{"compound": "hexagonal Cr5N6", "space_group": "P63/mcm", "system": "aluminum interstitial defect", "method": "r2SCAN", "remark": "may include the filling of a band", "interstitial aluminum binding energy [eV]": 1.88, "insertion voltage for a single Al atom [V]": 0.63}
{"compound": "hexagonal Co3Ni", "space_group": "P63/mmc", "system": "aluminum interstitial defect", "method": "r2SCAN", "remark": "with one Co atom pushed out of its site, sensitive to the k-mesh, with the framework broken", "interstitial aluminum binding energy [eV]": -3.44}
{"compound": "monoclinic BaCu10P4", "space_group": "C2/m", "system": "aluminum interstitial defect", "method": "r2SCAN", "remark": "with one Cu atom pushed out of its site, with the framework broken", "interstitial aluminum binding energy [eV]": -0.02}
{"compound": "BaNiO2", "space_group": "Cmcm", "system": "interstitial Al", "method": "r2SCAN+U", "remark": "with one Ni atom pushed out of its site, with the framework broken", "interstitial aluminum binding energy [eV]": 1.59}
{"compound": "cubic FeNi7", "space_group": "Fm-3m", "system": "aluminum interstitial defect", "method": "r2SCAN", "remark": "with one Ni atom pushed out of its site, with the framework broken", "interstitial aluminum binding energy [eV]": -3.13}
{"compound": "monoclinic Hf7As4", "space_group": "C2/m", "system": "aluminum interstitial defect", "method": "r2SCAN", "interstitial aluminum binding energy [eV]": -1.39, "insertion voltage for a single Al atom [V]": -0.46, "ΔV_rel(Al_i) [Å³]": 13.1, "change in total cell magnetisation on addition of one aluminum atom [Bohr magnetons]": -1.76}